DFT results

orthorhombic nickel trialuminide (Pnma, orthorhombic) (Fe3C-type structure (c < a < b), (010)[001] shear, other stress components relaxed) was studied in r2SCAN, where its distance between the Al-Al neighbours that the load stretches most (at 15.8% shear strain) equals 3.270 Å, its distance between the Al-Al neighbours that the load stretches most (at 17.5% shear strain) equals 3.346 Å and its distance between the Al-Al neighbours that the load stretches most (at 21% shear strain) equals 3.534 Å.